Task: estimate the mBEEF result for rock-salt SnS in Fm-3m.
Answer: total energy with respect to the Imm2 structure 38.07 meV/atom

Q: What does AM05 give for Al6AsN5 in R3?
A: The directional harmonic mean hole mass ⟨1/mh*⟩⁻¹ is 0.783 m_0.

As measured, unstrained AsTeU (UGeTe type, I4/mmm) has a band gap of 0 eV (metallic, no gap).
Q: What does MS0 give for AsTeU in P4/nmm (+4.5% biaxial strain in the (001) plane)?
A: The calculated electronic band gap is 0.00 eV.

Task: estimate the DFT (PBEsol) result for Zr4ZnCdO in P-1.
Answer: calculated electronic band gap 0.00 eV

Task: estimate the r2SCAN+rVV10 result for BiBrPo in P3m1.
Answer: directional harmonic mean hole mass ⟨1/mh*⟩⁻¹ 0.839 m_0 and median ħω of optical transitions 3.290 eV

Q: What does r2SCAN+rVV10 give for Ge3Bi2Te6 in R-3m (+3.6% shear strain between [1-100] and [0001]) (remark: doubtful)?
A: The directional harmonic mean hole mass ⟨1/mh*⟩⁻¹ is 0.175 m_0.

Q: What does hybrid DFT (HSE06) give for Ag3BiKRb2Sb in R3m (remark: doubtful)?
A: The effective mass of electrons is 0.21 m_0.

Q: What does PET-OMAD-S (machine-learned potential) give for cubic BaNbO3 (-2% biaxial strain in the (110) plane)?
A: The elastic strain energy is 11.09 meV/atom and the average in-plane normal stress (+ tensile, − compressive) is -6.784 GPa.

Task: estimate the DFT (PBEsol) result for In3Al3As4P2 in Cm (at 1 GPa).
Answer: directional harmonic mean hole mass ⟨1/mh*⟩⁻¹ 0.199 m_0

Task: estimate the TM result for Hg2SSe in I41/amd.
Answer: electronic density of states near the Fermi level (within about 0.2 eV) 0.476 states/eV per atom

Q: What does DFT (r2SCAN) give for CoF6Ga in R-3 (+1.5% uniaxial strain along [0001])?
A: The mean ε_trans is -0.739 %.

Task: estimate the hybrid DFT (HSE06) result for Al2S4Sr in I422.
Answer: calculated min. direct gap 5.033 eV

Q: What does PBE0-1/3+SOC give for Br2IK in R-3m?
A: The calculated min. direct gap is 4.204 eV.

Q: What does DFT (PBEsol) give for Bi2NiO8Pt in P2/m?
A: The unit cell dimension a is 4.657 Å, the lattice constant b is 6.617 Å, the c-axis length is 4.718 Å, the ρ is 9.135 g/cm3, the mean NN distance is 1.993 Å and the β (conventional cell) is 90.71 °.

Q: What does HSEsol+SOC give for Al2Cu2PtRu in Fmm2?
A: The cell volume per atom is 13.6 Å³/atom.

Experimentally, O2Ti (anatase, I41/amd) has an electron mass of 1 m_e (single crystal).
Q: What does DFT (r2SCAN) give for O2Ti in P6222?
A: The effective mass of electrons is 1.20 m_0.

Q: What does hybrid DFT (HSE06) give for delafossite CuInO2 in R-3m (+1.5% shear strain between [1-100] and [11-20]) (remark: doubtful)?
A: The directional harmonic mean hole mass ⟨1/mh*⟩⁻¹ is 2.323 m_0.

Q: What does PET-MAD-S 1.6 (machine-learned potential) give for Pb2SeS3 in Pma2?
A: The formation energy is -0.41 eV atom⁻¹.

Q: What does hybrid DFT (HSE06) give for NbTa4W5 in P4/mmm?
A: The formation energy is -0.09 eV atom⁻¹.

Task: estimate the mBJ result for Ba3Sr2ZnO6 in C2.
Answer: calculated min. direct gap 4.339 eV

Task: estimate the SevenNet-0 (machine-learned potential) result for Zr3CrAl2C2 in P3m1.
Answer: elastic stiffness coefficient c44 63.27 GPa, Poisson's ratio (Hill) 0.318, longitudinal acoustic velocity (polycrystalline average) 6.028 km s⁻¹, isotropic aggregate VS 3.111 km s⁻¹ and Debye temperature derived from elastic moduli 413.9 K

Task: estimate the OFR2 result for Fe3Si2 in R-3m (-2.25% biaxial strain in the (0001) plane).
Answer: calculated electronic band gap 0.00 eV

Q: What does MS-B86bl give for AsPTa2 in Imm2 (Imm2 order with 33% unlike pairs)?
A: The electronic density of states near the Fermi level (within about 0.4 eV) is 0.198 states/eV per atom.

Q: What does mBEEF give for Ni3Ti5 in Im-3m?
A: The cell volume per atom is 13.9 Å³/atom.

Q: What does DFT (r2SCAN) give for Ge2IrPtSi2 in R-3m?
A: The unit cell dimension a is 4.114 Å, the c-axis length is 20.38 Å, the ρ is 9.814 g/cm3, the mean NN distance is 2.520 Å, the minimum first-shell coordination distance d_min of Ge is 2.523 Å and the distance from Ge to its farthest first-shell neighbor is 2.548 Å.

Task: estimate the HSE06+D3(BJ) result for C10Cl8 in P21/c (remark: doubtful: it includes the strain energy of another functional's geometry).
Answer: formation energy -0.03 eV atom⁻¹

Task: estimate the DFT (PBEsol) result for Cd2Cl8K2Pd in C2/m.
Answer: ρ 3.535 g/cm3, mean NN distance 2.483 Å, unit cell dimension a 11.51 Å, lattice constant b 6.524 Å, c-axis length 9.037 Å and β (conventional cell) 106.4 °

Task: estimate the BEEF-vdW result for NaHg2GaS4 in Ama2 (remark: doubtful: it includes the strain energy of another functional's geometry).
Answer: formation energy -0.49 eV atom⁻¹

Q: What does hybrid DFT (HSE06) give for BaCdPd2 in Pmmn?
A: The formation energy is -0.66 eV atom⁻¹.

Task: estimate the WC result for Pd3Ir in P63/mmc.
Answer: calculated electronic band gap 0.00 eV

Q: What does hybrid DFT (HSE06) give for CaMgO6Sn2 in Pmn21 (on the lattice of CaMgTi2O6)?
A: The calculated min. direct gap is 4.961 eV.

Q: What does DFT (r2SCAN) give for Br3KYb in Pm-3m?
A: The formation energy is -2.33 eV atom⁻¹.